a Ge vacancy near the interface of pseudomorphic Si on Si0.75Ge0.25(001), 7.5 Å into the Si0.75Ge0.25 from interface 1, at a site bonded to 2 Ge + 2 Si / HISS (remark: one site in one model; shallow levels aren't counted; a nearby site is lower; a lower state of another sort isn't counted; includes a wider rearrangement of the stack) / stable charge state q at E$_{F}$ = E$_{V}$ (Si$_{0.75}$Ge$_{0.25}$): 2 e / thermodynamically stable charge state at E$_{F}$ = E$_{CBM}$ in Si$_{0.75}$Ge$_{0.25}$: -2 e